At the transition-state theory on r²SCAN+rVV10 (no better than guessing on published processes) level, the initial uptake of tricarbonyl(1,3-cyclohexadiene)ruthenium after the inhibitor butanethiol (100 Pa; a full layer wherever it stays) on clean (100) face of TiN versus amorphous Si3N4 carrying 4.3 NH2 and 4.3 NH groups per square nanometer (precursor pressure at the surface 10 Pa) (remark: this method missed its lab check on sticking probabilities; first steps on ideal surfaces, not a film's selectivity; one patch of a glass that a learned potential made; the slab has a lower form; this approach missed its lab check on selectivity; uptake on TiN(100) is rough) shows a log₁₀ of the uptake-rate ratio of TiN(100) to Si3N4 at 150 °C of -50.0, a log₁₀ of the uptake-rate ratio of TiN(100) to Si3N4 at 250 °C of -40.6 and a log₁₀ of the uptake-rate ratio of TiN(100) to Si3N4 at 350 °C of -34.3.